Calculated properties

At the PBEsol level, tetragonal UFe2P2 (No. 129) (+0.5% biaxial strain in the (001) plane) (remark: without LO-TO splitting) shows a highest-frequency Γ mode without LO–TO splitting of 465 1/cm.